First-principles data

## Ba$_{2}$ZrNbO$_{6}$ (Fm-3m)
MACE-MPA-0 (machine-learned potential) results
bulk modulus: 150 GPa

## ordered SnS$_{0.2}$Se$_{0.8}$ (R-3m)
PET-OMat-S (machine-learned potential) results
bulk modulus: 49 GPa

## Cu$_{3}$Ga$_{2}$AlO$_{6}$ (C2/m)
SevenNet-0 (machine-learned potential) results
bulk modulus: 157 GPa

## BeZn$_{3}$S$_{4}$ (P3m1)
DFT-PBEsol results
bulk modulus: 82 GPa

## BaCu2Se2 (I4/mmm)
DFT (LDA) results
bulk modulus: 74 GPa

## Tl$_{2}$SbBi (P4/mmm)
DFT (LDA) results
bulk modulus: 49 GPa

## KMgSb (P4/nmm), on the lattice of KMgBi
DFT-PBEsol results
bulk modulus: 18 GPa

## ordered Hf$_{0.5}$Zr$_{0.5}$GeO$_{4}$ (Pm)
SevenNet-0 (machine-learned potential) results
bulk modulus: 97 GPa

## ZrMoN$_{2}$ (P-3m1)
PET-OMat-S (machine-learned potential) results
bulk modulus: 259 GPa

## Ga3PAs2 (I-4m2), on the lattice of In3PAs2
PET-OMAD-S (machine-learned potential) results
bulk modulus: 20 GPa

## SbNiO$_{3}$ (R3)
MACE-MPA-0 (machine-learned potential) results
bulk modulus: 150 GPa

## ordered HgS$_{0.5}$Se$_{0.5}$ (Cm)
PET-MAD-S 1.6 (machine-learned potential) results
bulk modulus: 50 GPa